SnSiO₄ (Cmmm), +1% equibiaxial strain in (001) by PBEsol → static dielectric constant 13
β-Si₃N₄ by PBEsol → static dielectric constant 8; vs measured: static permittivity 9.12 (β, at 10 GHz)
TiPbO₂S (P4mm), at a pressure of 10 GPa by PBE (remark: doubtful) → static dielectric constant 75
3R-WS2 (R3m), -1.5% biaxial strain in the (0001) plane by r2SCAN+D3(BJ) → static dielectric constant 11